Calculated properties

crystal	symmetry	case	functional	result
NaMn3O6(010) surface	No. 12	12.6-Å-thick slab	HISS	E_vac − E_VBM 5.82 eV
ZnPo	No. 216	-	HSE	calculated max. energy gap near EF 0.425 eV; calculated energy gap between occupied and unoccupied states 0.425 eV